MoS2, sheet; PBE0@PBE; calculated lowest direct bandgap 2.833 eV
ordered Ba0.5Ca0.5Hf0.5Zr0.5O3 (space group Pmmm, orthorhombic), pressure: 6 GPa; PBE0@PBE; calculated lowest direct bandgap 6.112 eV
Sr3HfTi2O9 (space group P4/mmm, tetragonal), (001) biaxial strain, ε = -1%; HSEsol; calculated lowest direct bandgap 3.522 eV
defect chalcopyrite ZnGa2S4; GGA-PBE; calculated lowest direct bandgap 2.186 eV
Si2GeO6 (space group C222, orthorhombic), pressure: 5 GPa; HSE06@PBE; calculated lowest direct bandgap 6.756 eV
8H-SiC, (0001) biaxial strain, ε = +0.75%; GGA-PBE; calculated lowest direct bandgap 2.860 eV [observed: unstrained SiC (cubic, F-43m): smallest direct gap 6.0 eV (300 K)]
Mg6SnZnSe8 (space group C2/m), -3% biaxial strain in the (001) plane, other dimensions held; PBE+D3(BJ); calculated lowest direct bandgap 1.403 eV
ordered Ga0.5Al0.5Sb (space group Cm, monoclinic); HSE06@PBE; calculated lowest direct bandgap 1.149 eV